crystal, space group, system, theory, result
InTe, #225, -, revPBE, "near-Fermi-level density of states (DOS, window half-width ≈ 0.2 eV) 0.431 states/eV per atom"
In₄Sb₃I₃, #10, "biaxial ε∥ = -2.25%, (001) plane", r2SCAN, total density of states (TDOS) at EF 0.278 states/eV per atom